La14ScAl (space group P4/mmm) | r²SCAN | per-atom electron population of the occupied La(5d) states 2.4 | EF-referenced center of mass of the occupied La 5d partial DOS -0.93 eV | per-atom electron population of the occupied La(4f) states 0.1 | EF-referenced center of mass of the occupied La 4f partial DOS -0.60 eV | per-atom electron population of the occupied Sc(3d) states 1.5 | EF-referenced center of mass of the occupied Sc 3d partial DOS -0.68 eV
Ca2Ag2Si (space group C2/c) | r²SCAN | DOS at the Fermi level 0.26 per eV per atom
tetragonal In2Ag (space group I41/amd, No. 141) | r²SCAN | per-atom electron population of the occupied Ag(4d) states 9.8 | EF-referenced center of mass of the occupied Ag 4d partial DOS -5.24 eV | per-atom electron population of the occupied In(5s) states 1.2 | EF-referenced center of mass of the occupied In 5s partial DOS -5.24 eV | per-atom electron population of the occupied In(5p) states 2.0 | EF-referenced center of mass of the occupied In 5p partial DOS -3.42 eV
orthorhombic BeYb2Si3 (space group Fmmm, No. 69) | r²SCAN | ε″ (interband, 0.5 eV) 44 | ε″ (interband, 0.75 eV) 37 | ε″ (interband, 1 eV) 18 | ε″ (interband, 1.25 eV) 16 | ε″ (interband, 1.5 eV) 13 | ε″ (interband, 2 eV) 14
monoclinic NiYSrSe3 (space group C2/m, No. 12) | r²SCAN | Vzz(Sr) 2.35 ×10²¹ V/m² | quadrupole asymmetry parameter for strontium 0.86 | modulus of the strontium nuclear quadrupole coupling e²Qq/h 17.3 MHz | highest zero-field quadrupole resonance frequency of the Sr nuclei 2.71 MHz | Vzz(Ni) 12.7 ×10²¹ V/m² | quadrupole asymmetry parameter for nickel 0.19
Bi2CuIrO8 (space group Cmmm) | r²SCAN | volume per atom 12.4 Å3/atom
tetragonal In5AgMg4 (space group P4/mmm, No. 123) | r²SCAN | absorption cross section per particle volume (C_abs/V) for a small sphere immersed in water, 400 to 700 nm 5.9 μm²/μm³ | absorption cross section per particle volume (C_abs/V) for a small sphere immersed in water, 700 to 1350 nm 2.7 μm²/μm³
trigonal MnCaTlCl6 (space group P-3, No. 147) | r2SCAN+U+rVV10 | mn* parallel to the (001) plane 4.5 m₀ | effective mass of electrons along the crystallographic c axis 4.9 m₀
tetragonal AlNi7As2 (space group I4/mmm, No. 139) | r²SCAN | DOS at the Fermi level 0.34 per eV per atom
BaAu5Si2 (space group Pnma) | r²SCAN | nearest-neighbour Au–Si distance 2.42 Å | nearest-neighbour Ba–Au distance 3.44 Å
monoclinic AgIr3Ba4 (space group Pm, No. 6) | r²SCAN | shear modulus 17.0 GPa | E 45.1 GPa | Poisson ratio (ν) 0.33 | crystal density 8.28 g cm⁻³ | bulk modulus of elasticity 41.5 GPa | elastic anisotropy (universal index) 0.69
orthorhombic Rh5Mg6 (space group Immm, No. 71) | r²SCAN | ε″ (interband, 0.5 eV) 67 | ε″ (interband, 0.75 eV) 42 | ε″ (interband, 1 eV) 29 | ε″ (interband, 1.25 eV) 24 | ε″ (interband, 1.5 eV) 18 | ε″ (interband, 2 eV) 15